Calculated properties

According to r2SCAN, SiC: 4H-SiC with 2 N and 1 Si added, structure 83bdd6 has an E − E_start of -1.83 eV.
According to PBEsol, SiO2: α-quartz with 2 O added, structure bc11dd has an E − E_start of -2.28 eV.
According to r2SCAN, Si: the Si(001) surface with 4 O and 1 H added, structure ec4d06 has an E − E_start of -7.71 eV.
At the PBEsol level, HfO2: monoclinic HfO2 with 1 Cu, 1 F and 1 H added, and 1 O removed, in charge state +1, structure 11ff0f shows an E − E_start of -1.39 eV.
According to r2SCAN, InP: InP with 1 P, 1 Si, 1 Zn and 1 H added, and 2 In removed, structure b08dfa has an E − E_start of -3.44 eV.
At the PBEsol level, InAs: the InAs(110) surface with 1 O and 1 Si added, structure e941aa shows an E − E_start of -0.76 eV.